Q: What does r2SCAN meta-GGA give for orthorhombic Ba2MgSb2 (space group Pmmn)?
A: The mass per unit volume is 4.67 g cm⁻³, the energy relative to competing phases is 43 meV/atom and the cohesive energy per atom is 3.30 eV per atom.

Task: estimate the r²SCAN+U result for tetragonal Ag2CrF6 (space group P42/mnm).
Answer: largest site-resolved magnetic moment 2.26 μ_B, magnetisation μ0M 0.18 T, modulus of the electron spin polarization P(EF) 100 % and energy gain of the FM state over the most stable alternative spin configuration 34.1 meV per magnetic atom